The etch step (*Si)2(*SiH)Si(OH) + H2O2(g) → (*Si)(*SiH)Si(OH)2 + *Si(OH) (H2O2 breaking the Si-Si back bond) on H-terminated Si(100)-(2×1) (one H per dimer atom) (1.18 nm² slab model) was studied in r²SCAN+rVV10, where its ZPE correction to the reactant adsorption energy equals 0.08 eV and its zero-point energy difference, product minus isolated reactants equals 0.07 eV.
The reaction O-SnCl3* + H2O → O-SnCl2(OH)* + HCl (co-reactant's ligand exchange; following O-H* + SnCl4 → O-SnCl3* + HCl; the grafted Sn is bonded to one O and one OH of the surface) on hexagonal wurtzite ZnO(0001) surface hydroxylated with 5.6 bridge-bonded OH per nm² (lateral cell area of 1.08 nm²) was studied in r²SCAN+rVV10 (remark: the polar slab has an unscreened field), where its zero-point energy correction to the adsorption energy before reaction equals 0.12 eV and its zero-point vibrational energy (ZPVE) correction to the reaction energy between separated reactants and separated products equals -0.06 eV.
Within r²SCAN+rVV10, the ligand transfer F* + TiCl4 → Cl* + TiFCl3, which hands Cl to a top In atom (originally bonded to 6 F; already with 1 Cl in place of as many F) on (011̄2) surface of InF₃ (A = 1.17 nm² per surface cell) is found to have a zero-point correction to the adsorption energy before reaction of 0.05 eV and a zero-point vibrational energy correction to the overall reaction energy, separated reactants to separated products of 0.00 eV.
Within r²SCAN+rVV10, the etch step (*Ge)2(*GeI)GeI + Br(g) → (*Ge)2GeIBr + *GeI• (Br• breaking the Ge-Ge dimer bond) on Ge(100)-(2×1), with one I on each dimer atom (1.28 nm² cell) (remark: the radical is already chemically bound; without the halogen atom's spin-orbit coupling) is found to have a zero-point correction to the adsorption energy before reaction of 0.01 eV.